Simulation summary

Task: estimate the HSE06 result for an Y-on-Ti substitution in anatase (TiO2) (charge +1, spin 1, about D2d symmetry, nucleus: Ti with 6 O at 1.83 to 2.14 Å, 2.14 Å from the atom with the most spin, mean of 4 alike) (remark: a lower, rearranged state exists).
Answer: isotropic part of the ⁴⁷Ti hyperfine tensor 1.36 MHz, titanium-47 axial hyperfine parameter b, defined by A∥ = a + 2b -0.09 MHz, nuclear quadrupole coupling constant C_Q of ⁴⁷Ti 29.2 MHz, electric field gradient asymmetry parameter 0.50, spin density integrated over the atom's Voronoi cell -0.019 electrons and s-projected spin magnetization within the atom's PAW sphere -0.001 electrons